otherwise adsorbate-free Si(001)(2×1), band of the Ge-Cl stretch of Cl bonded to Ge (one mode per cell) at the reacting site before the step Cl* + H* → HCl(g) (at the two atoms of one dimer (Ge-Cl and Ge-H)), slab model with a cell area of 2.4 nm² | r2SCAN+rVV10 (remark: not checked against measurements; this method's intensities are noisy on Si and Ge, and weak ones by twofold or more) | infrared intensity (per cell, field normal to the surface) 15 km/mol
amorphous SiO2 slab bearing 4.1 OH per square nanometer of surface, band of the Si-O stretch of OH bonded to Si (mixed with the motion of the slab's own bonds; 4 modes per cell) at the reacting site before the step O-H* + SiMe3(NMe2) → O-SiMe2(NMe2)* + CH4, slab model with a cell area of 1.5 nm² | r2SCAN+rVV10 (remark: not checked against measurements; one small patch, and a learned potential made the glass) | infrared intensity (per cell, field normal to the surface) 270 km/mol
β-Si3N4(0001) surface terminated with 6.0 NH2 and 6.0 NH per nm², band of the rock of CH3 bonded to C (mixed with the C-C stretch of CH2 bonded to C and Si; C-C stretch of CH3 bonded to C; the lower in wavenumber of 2 such; one mode per cell) at the reacting site after the step N-H* + Si(nPr)Cl3 → N-Si(nPr)Cl2* + HCl, slab model with a cell area of 1.5 nm² | r2SCAN+rVV10 (remark: not checked against measurements; the product may have lower forms) | infrared intensity (per cell, field normal to the surface) 0.0 km/mol